Calculated properties

Compound; Space group; System; Method; Heat of formation [eV atom⁻¹]; expt.
chalcopyrite copper indium diselenide; -; NM calculation; r²SCAN; -0.56; CuInSe2 (I-42d): formation enthalpy = -200 kJ/mol
α-cadmium sulfate; -; -; r²SCAN+rVV10; -1.58; formation enthalpy = -933.4 kJ/mol, or -1.612 eV/atom (single crystal, 298 K)
Y-Zr-Ni compound YZrNi2; Pmma, No. 51; -; r²SCAN; -0.36; -
ordered Hf0.5Zr4.5In; P4/mmm, No. 123; -; r²SCAN; -0.18; -